Ta$_2$TiW$_3$ (Cmmm) by r²SCAN -> resistivity at 300 K 15.8 μΩ cm
Ti$_3$NbIr$_2$ (Cmmm) by GGA-PBEsol -> resistivity at 300 K 16.1 μΩ cm
Ir$_3$Pt (P4/mmm) by GGA-PBEsol -> resistivity at 300 K 7.4 μΩ cm
ZrTiSi$_4$ (Amm2) by GGA-PBEsol -> resistivity at 300 K 20.1 μΩ cm
W$_3$TaSi$_8$ (P4/mmm) by r²SCAN -> resistivity at 300 K 19.3 μΩ cm
TaCu$_5$ (P4/mmm) by GGA-PBEsol -> resistivity at 300 K 13.4 μΩ cm
BaPtZn$_2$Si (I4mm) by GGA-PBEsol -> resistivity at 300 K 24.5 μΩ cm
Nb$_4$B$_2$SnP (P$\bar{6}$m2) by GGA-PBEsol -> resistivity at 300 K 22.4 μΩ cm
Zr$_2$HfN$_3$ (Immm), on the lattice of Zr2NbN3 by GGA-PBEsol -> resistivity at 300 K 10.7 μΩ cm
TiZrGe (Pmm2) by r²SCAN -> resistivity at 300 K 54.2 μΩ cm
CuInSb (P4/nmm), on the lattice of AuInSb by GGA-PBEsol -> resistivity at 300 K 16.8 μΩ cm
Zr3Mo2 (R-3m) by r²SCAN -> resistivity at 300 K 54.4 μΩ cm